Calculated properties

Within r²SCAN+rVV10, the etch step *Hf + *OH + HF(g) + H2O(g) → *Hf-F + H2O(g) + H2O(g) (HF turning OH into H2O, with H2O as the proton's relay) on hydroxylated monoclinic HfO2(001), with 7.6 bridging OH per nm² (1.06 nm² cell) is found to have an O-Hf distance at the transition state, a bond that the reaction breaks, longer of two of 2.29 angstrom and a minimum possible magnitude of the TS imaginary frequency of 148 cm^-1.
The ligand transfer F* + Hhfac → hfac* + HF, which hands hfac to a top Hf atom (originally bonded to 6 F) on amorphous HfOF2 model (1.39 nm² cell) was studied in r²SCAN+rVV10 (remark: one site of one small amorphous model), where its oxygen-hafnium distance in the transition-state geometry, for the bond that forms equals 2.14 angstrom, its hydrogen-fluorine distance in the transition-state geometry, for the bond that forms equals 1.20 angstrom, its r(H-O) at the TS, bond broken equals 1.15 angstrom, its F–Hf distance at the saddle point, shorter of two bonds broken by the reaction equals 2.19 angstrom, its F-Hf distance at the transition state, a bond that the reaction breaks, longer of two equals 2.72 angstrom and its minimum possible magnitude of the TS imaginary frequency equals 104 cm^-1.